Computed values

compound & case & theory & remark & transition-state Bader charge of the reacting Hf atom [e] & transition-state Bader charge of the reacting O atom [e] & transition-state Bader charge of the reacting F atom [e] & transition-state Bader charge of the reacting H atom [e] \\
\hline
a-HfO$_2$ with an areal fluorine density of 6.7×10¹⁴ cm⁻² & etch step *HfF5 + HF(g) → *HfF5-F + H (on 1 O) (HF splitting its H-F bond), at a site where one Hf atom starts bonded to F at 1.89, F at 2.06, F at 2.09, F at 2.15, F at 2.16, O at 1.96 Å, 1.19 nm² cell & r2SCAN+rVV10 & one patch of a glass that a learned potential made; one site of one small amorphous model; the surface is metastable, as it has a lower form & 2.86 & -1.38 & -0.75 & 0.68 \\